First-principles data

Q: What does r²SCAN + T-matrix and Boltzmann transport give for N-site Si in wurtzite AlN (No. 186) (defects with charge +1 and 2 unpaired electrons, no phonon scattering by free carriers, mean over crystal directions) (remark: this method missed its lab check on dopants that give free carriers; the defect's scattering is probably a little low; leaves out scattering by the defect's spin or reorientation)?
A: The lattice contribution to the thermal conductivity at 300 K with 1 × 10¹⁷ defects per cm³ is 342 W/(m K), the phonon heat conductivity for 1 × 10¹⁸ defects per cubic centimetre at 300 K is 320 W/(m K), the kL (300 K, defect conc. 1e19 cm⁻³) is 227 W/(m K) and the κph (T = 300 K, N_def = 1 × 10²⁰ cm⁻³) is 91.8 W/(m K).

Q: What does HSE06 (partly with r²SCAN force constants) + T-matrix and Boltzmann transport give for Ga on C's site in 3C-SiC (F-43m) (charge +1, 2 unpaired electrons, no free-carrier scattering, 1e20 defects/cm³) (remark: the same calculation in r2SCAN missed its lab check on dopants that give free carriers; the defect's scattering is probably a little low; leaves out scattering by the defect's spin or reorientation; may not be converged in the phonon mesh; rough, as its electronic state depends on the k-points)?
A: The phonon thermal conductivity at 300 K with defect-induced force-constant changes but no mass difference is 201 W/(m K).

Task: estimate the PBEsol (partly with r²SCAN force constants) + T-matrix and Boltzmann transport result for Ga-site Mn in monoclinic Ga2O3 (octahedrally coordinated Ga site, +1 charge state, spin with 3 unpaired electrons, without carrier scattering, 1e20 cm⁻³ defects, averaged over crystal directions) (remark: the same calculation in r2SCAN missed its lab check on dopants that give free carriers; the defect's scattering is probably a little low; leaves out scattering by the defect's spin or reorientation).
Answer: κL (300 K, boundary MFP 20 nm) 5.53 W/(m K), κL (300 K, boundary MFP 100 nm) 8.96 W/(m K) and κL (300 K, boundary MFP 1000 nm) 13.5 W/(m K)

Q: What does r²SCAN + T-matrix and Boltzmann transport give for an interstitial Mg atom in rutile SnO2 (charge +2, defect conc. 1E20 cm-3, w/o free-carrier scattering) (remark: this method missed its lab check on dopants that give free carriers; the defect's scattering is probably a little low)?
A: The 300 K lattice thermal conductivity k⊥c is 27.2 W/(m K) and the phonon thermal conductivity parallel to the c-axis at T = 300 K is 42.2 W/(m K).

Q: What does HSE06 (partly with r²SCAN force constants) + T-matrix and Boltzmann transport give for In-site Zn in bixbyite In2O3 (No. 206) (C2 In site, neutral charge state, 1 unpaired electron, 1e20 cm⁻³ defects) (remark: the same calculation in r2SCAN missed its lab check; leaves out scattering by the defect's spin or reorientation; the change in the bonds probably reaches beyond the atoms calculated)?
A: The κL (300 K, boundary MFP 20 nm) is 3.33 W/(m K), the κL (300 K, boundary MFP 100 nm) is 5.14 W/(m K) and the κL (300 K, boundary MFP 1000 nm) is 8.26 W/(m K).

Q: What does HSE06 (partly with r²SCAN force constants) + T-matrix and Boltzmann transport give for Se-site N in zinc blende ZnSe (-1 charge state, excluding phonon scattering by free carriers) (remark: the same calculation in r2SCAN missed its lab check on dopants that give free carriers; the defect's scattering is probably a little low)?
A: The lattice contribution to the thermal conductivity at 300 K with 1 × 10¹⁷ defects per cm³ is 17.5 W/(m K), the phonon heat conductivity for 1 × 10¹⁸ defects per cubic centimetre at 300 K is 17.5 W/(m K), the kL (300 K, defect conc. 1e19 cm⁻³) is 17.0 W/(m K), the κph (T = 300 K, N_def = 1 × 10²⁰ cm⁻³) is 14.0 W/(m K) and the 300 K lattice thermal conductivity at a defect density of 1E21 cm-3 is 7.81 W/(m K).

Task: estimate the PBEsol (partly with r²SCAN force constants) + T-matrix and Boltzmann transport result for an interstitial C atom in BN (No. 216) (q = -1, S = 1/2, n_def = 1 × 10²⁰ cm⁻³, no scattering by free electrons or holes) (remark: the same calculation in r2SCAN missed its lab check on dopants that give free carriers; the defect's scattering is probably a little low; leaves out scattering by the defect's spin or reorientation; from a small supercell, whose images affect the defect strongly).
Answer: κL (300 K, boundary MFP 20 nm) 56.3 W/(m K), κL (300 K, boundary MFP 100 nm) 133 W/(m K) and κL (300 K, boundary MFP 1000 nm) 230 W/(m K)

Task: estimate the HSE06 (partly with r²SCAN force constants) + T-matrix and Boltzmann transport result for N-site B in wurtzite GaN (charge state -1, 1 unpaired electron, free-carrier scattering neglected, defect concentration 1×10²⁰ cm⁻³, directionally averaged) (remark: the same calculation in r2SCAN missed its lab check on dopants that give free carriers; the defect's scattering is probably a little low; leaves out scattering by the defect's spin or reorientation; the change in the bonds probably reaches beyond the atoms calculated; from a small supercell, whose images affect the defect strongly).
Answer: κL (300 K, boundary MFP 20 nm) 16.6 W/(m K), κL (300 K, boundary MFP 100 nm) 35.0 W/(m K) and κL (300 K, boundary MFP 1000 nm) 57.9 W/(m K)

Task: estimate the r²SCAN + T-matrix and Boltzmann transport result for an interstitial Al atom in zinc blende GaP (No. 216) (charge +1, defect conc. 1E20 cm-3, w/o free-carrier scattering) (remark: this method missed its lab check on dopants that give free carriers; the defect's scattering is probably a little low; may not be converged in the phonon mesh).
Answer: κL (300 K, boundary MFP 20 nm) 5.41 W/(m K), κL (300 K, boundary MFP 100 nm) 10.1 W/(m K) and κL (300 K, boundary MFP 1000 nm) 17.4 W/(m K)

Task: estimate the HSE06 (partly with r²SCAN force constants) + T-matrix and Boltzmann transport result for Si-site Au in zinc blende Ge0.5Si0.5 (modeled as ordered, charge state q = +1, no phonon scattering by electrons or holes) (remark: the same calculation in r2SCAN missed its lab check on dopants that give free carriers; rough, as it's largely extrapolated to long waves; rough, as its electronic state depends on the k-points; the real, disordered material conducts heat much less well; rough, as an atom is too loosely held to be harmonic; the force constants are rough).
Answer: 300 K lattice thermal conductivity at a defect density of 1E21 cm-3 3.06 W/(m K)

Task: estimate the HSE06 (partly with r²SCAN force constants) + T-matrix and Boltzmann transport result for an interstitial Cr atom in diamond-cubic Ge (No. 227) (q = +1, S = 5/2, without phonon–carrier scattering, n_def = 1×10²⁰ cm⁻³) (remark: the same calculation in r2SCAN missed its lab check on dopants that give free carriers; leaves out scattering by the defect's spin or reorientation).
Answer: LTC at 300 K with the defect modelled as massless and altering only the interatomic force constants 53.6 W/(m K)

Q: What does PBEsol (partly with r²SCAN force constants) + T-matrix and Boltzmann transport give for a vacancy on O's site in monoclinic ZrO2 (P21/c) (threefold O site, neutral, averaged over directions) (remark: the same calculation in r2SCAN missed its lab check; the change in the bonds probably reaches beyond the atoms calculated; the host's anharmonic force constants fit less well than usual; a lower structure may have been missed; this charge state may not be the stable one)?
A: The lattice contribution to the thermal conductivity at 300 K with 1 × 10¹⁷ defects per cm³ is 10.7 W/(m K), the phonon heat conductivity for 1 × 10¹⁸ defects per cubic centimetre at 300 K is 10.7 W/(m K), the kL (300 K, defect conc. 1e19 cm⁻³) is 10.6 W/(m K), the κph (T = 300 K, N_def = 1 × 10²⁰ cm⁻³) is 9.60 W/(m K) and the 300 K lattice thermal conductivity at a defect density of 1E21 cm-3 is 6.35 W/(m K).

Task: estimate the PBEsol (partly with r²SCAN force constants) + T-matrix and Boltzmann transport result for interstitial Cr in zinc-blende GaAs (F-43m) (charge +1, 5 unpaired electrons, no free-carrier scattering, 1e20 defects/cm³) (remark: the same calculation in r2SCAN missed its lab check on dopants that give free carriers; the defect's scattering is probably a little low; leaves out scattering by the defect's spin or reorientation).
Answer: κL (300 K, boundary MFP 20 nm) 4.74 W/(m K), κL (300 K, boundary MFP 100 nm) 8.79 W/(m K) and κL (300 K, boundary MFP 1000 nm) 14.8 W/(m K)

Task: estimate the PBEsol (partly with r²SCAN force constants) + T-matrix and Boltzmann transport result for an interstitial As atom in monoclinic HfO2 (No. 14) (defect charge +3, conc. 1E20 cm-3, w/o free-carrier scattering, directional avg.) (remark: the same calculation in r2SCAN missed its lab check on dopants that give free carriers; the defect's scattering is probably a little low; the host's anharmonic force constants fit less well than usual).
Answer: LTC at 300 K with the defect modelled as massless and altering only the interatomic force constants 9.56 W/(m K)

Q: What does PBEsol (partly with r²SCAN force constants) + T-matrix and Boltzmann transport give for interstitial O in AlSb (F-43m) (neutral, 1e20 defects/cm³) (remark: the same calculation in r2SCAN missed its lab check; from a small supercell, whose images affect the defect strongly; rough, as an atom is too loosely held to be harmonic)?
A: The LTC at 300 K with the defect modelled as massless and altering only the interatomic force constants is 22.4 W/(m K).

Q: What does r²SCAN + T-matrix and Boltzmann transport give for O-site S in alpha-Al2O3 (No. 167) (charge state +4, off-site S (interstitial–vacancy-like), free-carrier scattering neglected, defect concentration 1×10²⁰ cm⁻³, directionally averaged) (remark: this method missed its lab check on dopants that give free carriers; the defect's scattering is probably a little low)?
A: The phonon thermal conductivity at 300 K with defect-induced force-constant changes but no mass difference is 24.9 W/(m K).